First-principles data

Cleavage fracture on (01-12) planes in SiC [P63mc, no. 186] (4H polytype, a corrugated cut whose sides interlock by 0.10 Å, with C outermost on one side and Si on the other) was studied in r²SCAN (remark: not checked against measurements; may depend on the slab's thickness), where its rigid work of separation (both faces together, unrelaxed) equals 8.92 J/m² and its rigid work of separation per broken bond equals 3.25 eV.
Within HSE, a vacant Ti site (Va_Ti) in rutile (TiO2) (net magnetization 0 μB (q = -2), 1 μB (q = -3), metastable geometry for q = -3) (remark: one charge is never the lowest (negative U); an unsure charge correction; depends on the cell's size; the host also self-traps holes; such values missed their lab check) is found to have an emission width at 0 K (hole capture at charge -3) of 0.57 eV.
Within rev-vdW-DF2, the reaction RhCp(CO)2* → Rh(CO)2* + (Cp)* on Rh(211) precovered with 11.2 H per nm² (periodic surface cell of 1.78 square nanometres) (remark: this method missed its lab check on clean surfaces' barriers; only an estimate, as no saddle converged; the clean surface's value is doubtful) is found to have an energy of the transition state less that on the clean surface, both relative to the gas of 1.47 eV.
Within GGA-PBEsol, diffusion of the Si vacancy along the (112)[1-10] symmetric tilt grain boundary in C11b MoSi2 (remark: not checked against measurements) is found to have a segregation energy from the same defect in bulk MoSi2 (negative if bound) of -1.54 eV.
O on the N site complexed with Mg on the Al site (O_N–Mg_Al) in AlN (charge +1, spin 1/2, about Cs symmetry, nucleus: Al with 4 N at 1.89 Å, 2.89 Å from the atom with the most spin) was studied in DD-PBE0 on HSE06 geometries, where its quadrupole coupling eQVzz/h of ²⁷Al equals 0.95 MHz and its net spin on the atom (in its Voronoi cell) equals -0.005 electrons.
An O atom (bonded to 4 In; 2.75 Å from the defect) at an O vacancy with one H 3.9 Å away (charge +1; as H on metal; the missing O was bonded to 1 In and 3 Zn; the metals nearest to the vacant site are Zn at 2.0 Å, Zn at 2.1 Å, Zn at 2.4 Å, In at 2.5 Å and In at 3.0 Å) in amorphous In-Ga-Zn oxide (In:Ga:Zn = 3:1:1) was studied in r²SCAN (remark: such values missed their lab check; a learned potential made the glass; the sign means little, as η is near 1), where its quadrupole coupling C_Q of ¹⁷O equals 1.41 MHz and its field-gradient asymmetry η equals 0.93.
Within r²SCAN on r²SCAN+rVV10 geometries, a surface Hf atom (bonded to 4 F and 4 O; 2.2 Å below the adsorbate-free surface's top heavy atom) beside intact adsorbed W(CO)6 on fluorinated monoclinic HfO2(-111), with 18.3 F per nm² (coverage 0.76 per nm²) (remark: the surface is metastable, as it has a lower form; a bond of the surface opens) is found to have a Bader charge of Hf (ground state) of 2.73 e.
Within harmonic transition-state theory on RPBE//rev-vdW-DF2, the reaction Ni(iPr-amd)2* → Ni(CH3CH(CH2)NC(CH3)NCH(CH3)CH3)(iPr-amd)* + H* on Al/Ni-terminated NiAl(110) precovered with 12.2 Al per nm² (1.64 nm² cell, iPr-amd: N,N'-diisopropylacetamidinate) (remark: the surface itself rearranges; may be too fast, as any rise to the separated fragments isn't counted) is found to have a log10 of the forward rate constant in s⁻¹ (200 °C) of -0.4, a log10 of the forward rate constant in s⁻¹ (300 °C) of 1.9, a log10 of the forward rate constant in s⁻¹ (400 °C) of 3.5 and a log10 of the reaction probability per collision from the gas (300 °C) of -14.9.
Within optB88-vdW//rev-vdW-DF2, the reaction Ru(cod)(CO)3* → Ru(cod)(CO)2* + CO* on Ru(0001) precovered with 10.1 H per nm² (1.59 nm² cell, cod: 1,5-cyclooctadiene) (remark: the same calculation in rev-vdW-DF2 missed its lab check on clean surfaces' barriers; a bond is so stretched that an adsorbate may be little more than its pieces; a ligand is bound by another atom than usual; the search may have missed a lower arrangement of the layer) is found to have an activation barrier from the adsorbed reactant of 0.03 eV.
Within rev-vdW-DF2, the reaction C2H2* → 2 CH* on Si-terminated Mo3Si(110) precovered with 17.7 Si per nm² (1.35 nm² cell) (remark: this method missed its lab check on clean surfaces' barriers; the surface itself rearranges; an adsorbed state may be short-lived; the search may have missed a lower arrangement of the layer; the barrier may be too low, as DFT didn't follow the whole path) is found to have a reverse activation barrier from the separately adsorbed products of 1.70 eV.
O at a vacancy trap on the Zr sublattice of ZrC [Fm-3m, no. 225] (5 Zr adjacent to O, host C shifted off the ideal sites, including the cost of creating the vacancy, O supplied by H2O with H2 evolution, pure Zr as reference for the removed atom) was studied in PBEsol on rescaled r²SCAN geometries (remark: not checked against measurements), where its solution energy (without zero-point energy) equals 4.99 eV and its solution energy (with zero-point energy from r2SCAN) equals 4.76 eV.
Within LAK on r²SCAN geometries, an In atom (bonded to 6 O; to 4 O without the defect; 2.59 Å from the defect) at interstitial H (charge +1; as a hydroxyl; nearest metals Zn at 2.3 Å, Zn at 2.5 Å, In at 2.6 Å, In at 2.9 Å and Zn at 2.9 Å) in amorphous In-Zn oxide (In:Zn = 1:3) (remark: such values missed their lab check, which had only other elements; a learned potential made the glass; includes a lasting rearrangement of the glass) is found to have a quadrupole coupling C_Q of ¹¹⁵In of -236 MHz.
Rh on the Zn site (Rh_Zn) in ZnO (charge +1, spin 1, about C3v symmetry, nucleus: Rh with 5 O at 2.04 to 2.08 Å, part of the defect and with the most spin) was studied in r²SCAN on HSE06 geometries (remark: transition-metal guests' couplings missed their lab check; the orbital term is left out, and may be large), where its isotropic ¹⁰³Rh hyperfine coupling a equals 59.6 MHz and its axial ¹⁰³Rh hyperfine coupling b (A∥ = a + 2b) equals 22.4 MHz.
Within ωB97X-D3(BJ), gaseous Hf(CH3CH(CH3)O)I3 is found to have a dipole moment of 3.60 D.
Within transition-state theory on r²SCAN+rVV10, the reaction Mg-O + NH3 → Mg-NH2 + H-O of one molecule with one Mg-O bond in amorphous CaMgSi2O6 (at one 1.96 Å bond picked as typical, with the attacked Mg bonded to 4 O, and the leaving O to 1 Si, 1 Mg and 1 Ca at angles of 104° and 127° to the bond) (remark: not checked against measurements; a learned potential made the glass; other bonds change too; the search is unsure in glasses with a metal; the attacked bond doesn't fully break; no tunnelling or back reaction) is found to have a log10 of the rate per bond in s⁻¹ (in equilibrium with the gas at 1 bar, 400 °C) of -8.2 and a log10 of the rate per bond in s⁻¹ (in equilibrium with the gas at 1 bar, 900 °C) of -2.5.
Within ωB97M-V/SMD//B3LYP-D4, the first intermediate species in the splitting of the Si–O linkage of Si(OSiH3)(OH)2–OSiH3 (a molecular cluster model of SiO2) by H3PO4 attack in water (6 further explicit waters, etchant at 1 mol/L, associative path; at this point: adduct) is found to have a Si-O Wiberg bond order (bond to the leaving group) of 0.64, an intrinsic atomic orbital charge on the central Si of 1.86 e and an intrinsic atomic orbital charge on the leaving O of -1.01 e.
gaseous Al(vinyl)2 (name: divinylaluminium) was studied in binary-encounter-Bethe (BEB) theory on G0W0 levels//ωB97X-D3(BJ) (remark: not checked against measurements), where its total electron-impact ionization cross section at 50 eV equals 14.0 Å², its total electron-impact ionization cross section at 70 eV equals 14.3 Å², its total electron-impact ionization cross section at 100 eV equals 13.5 Å², its total electron-impact ionization cross section at 200 eV equals 10.2 Å², its total electron-impact ionization cross section at 500 eV equals 5.82 Å² and its total electron-impact ionization cross section at 1000 eV equals 3.48 Å².
Within GGA-PBEsol, Sc-doped polar orthorhombic Hf0.5Zr0.5O2 (Pca2₁) with Sc on 12.5% of cation sites and charge-compensating vacancies on 3.12% of O sites ((001) thin film, in-plane biaxial strain +2%, one Hf14Zr14Sc4O62 quasirandom supercell, homogeneous ferroelectric switching with the path passing through the tetragonal polymorph) (remark: not checked against measurements; the tetragonal structure is distorted) is found to have a switching barrier of 23.1 meV per formula unit, an energy of the reversed state relative to the start, with the dopants left in place of 5.0 meV per formula unit and a spontaneous polarization (half the charge switched along c) of 37.0 μC/cm².
Within binary-encounter-Bethe (BEB) theory on Hartree-Fock orbitals with an ωB97M-V threshold, gaseous BaCl (name: barium monochloride) (remark: this method missed its lab check; too low, as an outer core shell is left out) is found to have a peak total electron-impact ionization cross section of 10.1 Å².
the gas-phase dissociation TiPh(OMe)3 → Ti(OMe)3 + Ph was studied in r²SCAN-D4//ωB97X-D3(BJ) (remark: not checked against measurements), where its bond dissociation energy at 0 K equals 2.85 eV.
Within ωB97M-V/SMD//B3LYP-D4, the wet-etch step in which HF in water breaks the Ga-N bond of the GaN cluster model GaCl2(H2O)-NHGa(OH)2(H2O) (extra explicit waters: 3, etchant: 1 M, path: new group binds to the metal first) (remark: this method missed its lab check; includes the metal's uptake of water; the metal may hold too few waters; forms with a further bridge, which can be much lower, were left out) is found to have a Gibbs energy of the reactant complex relative to the separated reactants (25 °C) of -5.5 kJ/mol, a Gibbs energy of the first transition state relative to the separated reactants (Ga-F forms, 25 °C) of 15.4 kJ/mol, a Gibbs energy of the intermediate relative to the separated reactants (with the bond whole and a new group other than water on the metal, 25 °C) of -16.1 kJ/mol, a Gibbs energy of the second transition state relative to the separated reactants (Ga-N breaks, 25 °C) of 40.8 kJ/mol and a Gibbs energy of the product complex relative to the separated reactants (25 °C) of -36.2 kJ/mol.
Within PBEsol on r²SCAN geometries, one extra La atom in porous carbon-doped silicon oxide (SiCOH) with two methyl groups for each three Si (q = 0, average of the lowest-energy sites of the cells) (remark: not checked against measurements; the glass is a bond-switching model) is found to have a solution energy (against bulk La) of 1.08 eV and a solution energy (against a free La atom) of -3.66 eV.
Within transition-state theory on PBEsol with r²SCAN+rVV10's prefactor, a single Bi adatom on monolayer MoSe2 (remark: the same calculation in r2SCAN+rVV10 missed its lab check on barriers; a closer site of lower spin may have been missed; only a scale, as the barrier is under 3 kT) is found to have a rate per path of hopping in the easiest direction (25 °C) of 4.3e+10 s⁻¹, a rate per path of hopping in the easiest direction (100 °C) of 6.9e+10 s⁻¹, a rate per path of hopping in the easiest direction (250 °C) of 1.2e+11 s⁻¹ and a rate per path of hopping in the easiest direction (400 °C) of 1.6e+11 s⁻¹.
one Ne atom on free-standing graphene with a single C vacancy (at the transition state for passing through) was studied in r²SCAN+rVV10 (remark: a lower path may be missing), where its deformation energy of the sheet equals 3.49 eV, its net spin moment equals 2 μB, its size of the largest atomic moment that opposes the main one (in its PAW sphere) equals 0.21 μB and its size of the largest atomic moment (in its PAW sphere) equals 0.63 μB.